Calculated properties

* InGaZnO4 in the amorphous phase, Ga atom (bonded to 5 O; 3.38 Å from the defect) at interstitial H (charge +1; as a hydroxyl; nearest metals Ga at 2.5 Å, Zn at 2.6 Å, Zn at 2.7 Å, In at 2.7 Å and Zn at 3.1 Å): LAK on r2SCAN geometries (remark: such values missed their lab check; a learned potential made the glass) nuclear quadrupole coupling constant C_Q of ⁷¹Ga 20.4 MHz